Computed values

With harmonic transition-state theory on optB88-vdW//rev-vdW-DF2, we obtain for the reaction Al(acac)(CH3)2* → Al(acac)(CH3)* + CH3* on Rh(111) (acac: acetylacetonate) (remark: the same calculation in rev-vdW-DF2 missed its lab check on barriers) a common logarithm of the rate constant of the back reaction in s⁻¹ per site, at 300 °C and unit coverages of 8.9 and a log10 of the reactive sticking probability at 300 °C of 0.0.
With harmonic transition-state theory on rev-vdW-DF2, we obtain for CH2C(O)CHC(CH2)O(ads) → CH2CCHC(CH2)O(ads) + O(ads) on Si-terminated PtSi(011) (axes b < a < c) (remark: this method missed its lab check on barriers; the surface itself rearranges; the barrier may be too low, as DFT didn't follow the whole path) a common logarithm of the rate constant of the back reaction in s⁻¹ per site, at 300 °C and unit coverages of 4.6.
Calculations on the reaction of adsorbed HF with adsorbed O to form adsorbed OH and adsorbed F on cobalt (0001) with harmonic transition-state theory on optB88-vdW//rev-vdW-DF2 (remark: the same calculation in rev-vdW-DF2 missed its lab check on barriers) yield a common logarithm of the rate constant of the back reaction in s⁻¹ per site, at 300 °C and unit coverages of 9.7.
With harmonic transition-state theory on RPBE//rev-vdW-DF2, we obtain for the surface reaction SiBr3CH3(ad) → SiBr3(ad) + CH3(ad) on Si-terminated TiSi2(021) (C49 phase, axis order a < c < b) a common logarithm of the rate constant of the back reaction in s⁻¹ per site, at 300 °C and unit coverages of -4.0 and a log10 of the reactive sticking probability at 300 °C of -21.4.
Calculations on the reaction Ru(C2H5)Cp(CO)2* → Ru(cyclo[CCHCHCHCH])(C2H5)(CO)2* + H* on Ru(10-11) with harmonic transition-state theory on RPBE//rev-vdW-DF2 (remark: a ligand is bound by another atom than usual; a pose with a barely broken bond is lower) yield a common logarithm of the rate constant of the back reaction in s⁻¹ per site, at 300 °C and unit coverages of -2.7.
Calculations on the surface reaction Al(CH3)Br_ads → AlBr_ads + CH3_ads over W(110) with harmonic transition-state theory on rev-vdW-DF2 (remark: this method missed its lab check on barriers; the barrier may be far too high, as the path may not begin at the reactant's lowest pose; no saddle, as the path falls straight to the products) yield a common logarithm of the rate constant of the back reaction in s⁻¹ per site, at 300 °C and unit coverages of 8.4.
Calculations on the reaction Ir(C2H5)Cl2* + H* → IrCl2* + C2H6* on Ir(111) with harmonic transition-state theory on optB88-vdW//rev-vdW-DF2 (remark: the same calculation in rev-vdW-DF2 missed its lab check on barriers; a bond is so stretched that an adsorbate may be little more than its pieces) yield a common logarithm of the rate constant of the back reaction in s⁻¹ per site, at 300 °C and unit coverages of 4.1.
Calculations on the elementary step Al(Me-amd)I2* → AlI2* + Me-amd* on the Al/Sc-terminated Al3Sc (111) facet (Me-amd: N,N'-dimethylacetamidinate) with harmonic transition-state theory on rev-vdW-DF2 (remark: this method missed its lab check on barriers; DFT didn't follow the whole path) yield a common logarithm of the rate constant of the back reaction in s⁻¹ per site, at 300 °C and unit coverages of 6.2 and a log10 of the reactive sticking probability at 300 °C of 0.0.
Calculations on MoO2I2(a) + AlH2(a) → AlH2I(a) + MoO2I(a) on a Mo(110) surface with harmonic transition-state theory on optB88-vdW//rev-vdW-DF2 (remark: the same calculation in rev-vdW-DF2 missed its lab check on barriers; a bond is so stretched that an adsorbate may be little more than its pieces; no saddle, and the path may rise further) yield a common logarithm of the rate constant of the back reaction in s⁻¹ per site, at 300 °C and unit coverages of 0.7.
With harmonic transition-state theory on optB88-vdW//rev-vdW-DF2, we obtain for SiF2N(CH3)2* → SiFN(CH3)2* + F* on the Si-terminated tetragonal MoSi2(112) surface (remark: the same calculation in rev-vdW-DF2 missed its lab check on barriers; the surface itself rearranges) a common logarithm of the rate constant of the back reaction in s⁻¹ per site, at 300 °C and unit coverages of 8.0.
With harmonic transition-state theory on optB88-vdW//rev-vdW-DF2, we obtain for SiBr2I2* → SiBrI2* + Br* on the Si-terminated tetragonal WSi2(112) surface (remark: the same calculation in rev-vdW-DF2 missed its lab check on barriers) a common logarithm of the rate constant of the back reaction in s⁻¹ per site, at 300 °C and unit coverages of 2.2 and a log10 of the reactive sticking probability at 300 °C of 0.0.
With harmonic transition-state theory on r2SCAN+rVV10//rev-vdW-DF2, we obtain for the reaction HCl* → Cl* + H* on Al-terminated θ-CuAl2(001) precovered with 9.6 Cl per nm² (A = 1.46 nm²) (remark: the same calculation in rev-vdW-DF2 missed its lab check on clean surfaces' barriers; the surface itself rearranges; an adsorbed state may be short-lived; the layer has a lower arrangement that the search missed; may include a further rebuilding of the surface) a common logarithm of the rate constant of the back reaction in s⁻¹ per site, at 300 °C and unit coverages of -0.4.
Calculations on the reaction Ti(N(CH3)2)2Cl* → Ti(N(CH3)2)Cl* + N(CH3)2* on Al-terminated Al3Ti(110) with harmonic transition-state theory on r2SCAN+rVV10//rev-vdW-DF2 (remark: the same calculation in rev-vdW-DF2 missed its lab check on barriers; may include the slab's own magnetism; the program warned about an electronic state) yield a common logarithm of the rate constant of the back reaction in s⁻¹ per site, at 300 °C and unit coverages of 4.9.
With harmonic transition-state theory on RPBE//rev-vdW-DF2, we obtain for C2H6* → 2 CH3* on Al/Ir-terminated IrAl(110) a common logarithm of the rate constant of the back reaction in s⁻¹ per site, at 300 °C and unit coverages of -10.9 and a log10 of the reactive sticking probability at 300 °C of -31.3.
With harmonic transition-state theory on optB88-vdW//rev-vdW-DF2, we obtain for the reaction NH3* + Cl* → NH2* + HCl* on Al-terminated γ-TiAl(110) (remark: the same calculation in rev-vdW-DF2 missed its lab check on barriers) a common logarithm of the rate constant of the back reaction in s⁻¹ per site, at 300 °C and unit coverages of 8.0.
Calculations on the reaction MoO2(NH3)Br* → MoO2Br* + NH3* on Mo/N-terminated β-Mo2N(001) with harmonic transition-state theory on optB88-vdW//rev-vdW-DF2 (remark: the same calculation in rev-vdW-DF2 missed its lab check on barriers; the program warned about an electronic state) yield a common logarithm of the rate constant of the back reaction in s⁻¹ per site, at 300 °C and unit coverages of 5.9.
Calculations on dissociation of adsorbed Si3H8 into SiH3SiH2SiH2* and H* on Si-terminated Mo3Si(110) with harmonic transition-state theory on r2SCAN+rVV10//rev-vdW-DF2 (remark: the same calculation in rev-vdW-DF2 missed its lab check on barriers; an adsorbate has partly split; it probably has a faster way to split) yield a common logarithm of the rate constant of the back reaction in s⁻¹ per site, at 300 °C and unit coverages of 10.6.
Calculations on the reaction Si3H8* + Cl* → SiH3SiH2SiH2* + HCl* on Ni/Si-terminated NiSi(010) (axes b < a < c) with harmonic transition-state theory on rev-vdW-DF2 (remark: this method missed its lab check on barriers; a lower minimum than the products' lies just after the saddle) yield a common logarithm of the rate constant of the back reaction in s⁻¹ per site, at 300 °C and unit coverages of 10.1.
Calculations on the reaction NbH3(cyclo[CCHCHCHCH])(Cp)* → NbH3(Cp)* + cyclo[CCHCHCHCH]* on Si-terminated NbSi2(10-12) with harmonic transition-state theory on optB88-vdW//rev-vdW-DF2 (remark: the same calculation in rev-vdW-DF2 missed its lab check on barriers; the surface itself rearranges) yield a common logarithm of the rate constant of the back reaction in s⁻¹ per site, at 300 °C and unit coverages of -4.5.
With harmonic transition-state theory on rev-vdW-DF2, we obtain for AlH(CH3)2Cl* + RuCl3* -> Ru(CH3)Cl3* + AlH(CH3)Cl* on Al-terminated RuAl (100) (remark: this method missed its lab check on barriers; the barrier may be too low, as DFT didn't follow the whole path) a common logarithm of the rate constant of the back reaction in s⁻¹ per site, at 300 °C and unit coverages of 6.3.
Calculations on the reaction NiCl* → Ni* + Cl* on Al/Ni-terminated NiAl(110) precovered with 7.5 AlCl per nm² (A = 0.94 nm²) with harmonic transition-state theory on rev-vdW-DF2 (remark: this method missed its lab check on clean surfaces' barriers; the layer rearranges into a higher form than its reference, and a lower one may exist; an adsorbed state may be short-lived; the barrier may be far too high, as the top wasn't joined to the reactant; no saddle, as the path falls straight to the products) yield a common logarithm of the rate constant of the back reaction in s⁻¹ per site, at 300 °C and unit coverages of 1.1.
With harmonic transition-state theory on rev-vdW-DF2, we obtain for the step H2O* + I* → HI* + OH* on NiSi2(111) with Si termination (remark: this method missed its lab check on barriers; no saddle was found on the path) a common logarithm of the rate constant of the back reaction in s⁻¹ per site, at 300 °C and unit coverages of 12.8.
With harmonic transition-state theory on optB88-vdW//rev-vdW-DF2, we obtain for the reaction ring-C6* → chain-C6* on Ru/Si-terminated CsCl-type RuSi(110) (chain-C6: a chain of bare carbon atoms, ring-C6: a ring of bare carbon atoms) (remark: the same calculation in rev-vdW-DF2 missed its lab check on barriers) a log₁₀ of the backward rate constant k_b (s⁻¹) at 300 °C of -2.7.
With harmonic transition-state theory on RPBE//rev-vdW-DF2, we obtain for the reaction CH3N(C)CHC* → CH3NC* + CHC* on Al/Co-terminated CoAl(110) (remark: a much lower path may exist) a common logarithm of the rate constant of the back reaction in s⁻¹ per site, at 300 °C and unit coverages of 3.1.
Calculations on the surface reaction SiF2I2* → SiF2I* + I* on the Ni-terminated δ-Ni2Si(100) surface (axes b < a < c) with harmonic transition-state theory on rev-vdW-DF2 (remark: this method missed its lab check on barriers; a bond is so stretched that an adsorbate may be little more than its pieces) yield a common logarithm of the rate constant of the back reaction in s⁻¹ per site, at 300 °C and unit coverages of -7.3.
With harmonic transition-state theory on r2SCAN+rVV10//rev-vdW-DF2, we obtain for the reaction Si3H8* + Br* → SiH3SiH2SiH2* + HBr* on Si-terminated ZrSi2(021) (axes c < a < b) (remark: the same calculation in rev-vdW-DF2 missed its lab check on barriers) a common logarithm of the rate constant of the back reaction in s⁻¹ per site, at 300 °C and unit coverages of 2.2.
With harmonic transition-state theory on r2SCAN+rVV10//rev-vdW-DF2, we obtain for the Langmuir–Hinshelwood reaction between Si2H6* and I* giving SiH3SiH2* and HI* on Si-terminated TiSi(210) (axis convention b < c < a) (remark: the same calculation in rev-vdW-DF2 missed its lab check on barriers; the barrier may be far too high, as the path may not begin at the reactant's lowest pose; only an estimate, as no saddle converged) a common logarithm of the rate constant of the back reaction in s⁻¹ per site, at 300 °C and unit coverages of 2.9.
With harmonic transition-state theory on r2SCAN+rVV10//rev-vdW-DF2, we obtain for AlH(CH3)2F(ads) → AlH(CH3)2(ads) + F(ads) on RhAl(110) with mixed Al/Rh termination (remark: the same calculation in rev-vdW-DF2 missed its lab check on barriers; a bond is so stretched that an adsorbate may be little more than its pieces) a common logarithm of the rate constant of the back reaction in s⁻¹ per site, at 300 °C and unit coverages of 9.9.
With harmonic transition-state theory on RPBE//rev-vdW-DF2, we obtain for dissociation of adsorbed AlBrI3 into AlI3* and Br* on Al-terminated Al3Ta(110) a common logarithm of the rate constant of the back reaction in s⁻¹ per site, at 300 °C and unit coverages of 4.3.
With harmonic transition-state theory on optB88-vdW//rev-vdW-DF2, we obtain for the surface reaction SiH3CH3_ads → CH3_ads + SiH3_ads on TaSi2(10-12), Si termination (remark: the same calculation in rev-vdW-DF2 missed its lab check on barriers; only an estimate, as no saddle converged; a reactant or product has no intact minimum; further bonds break past the saddle) a common logarithm of the rate constant of the back reaction in s⁻¹ per site, at 300 °C and unit coverages of -0.4.
With harmonic transition-state theory on optB88-vdW//rev-vdW-DF2, we obtain for breakdown of Ti(NH3)Cl4 already adsorbed on N/Ti-terminated TiN(100) into TiCl4* and NH3* (remark: the same calculation in rev-vdW-DF2 missed its lab check on barriers; a lower minimum than the products' lies just after the saddle; only an estimate, as no saddle converged) a common logarithm of the rate constant of the back reaction in s⁻¹ per site, at 300 °C and unit coverages of 8.0.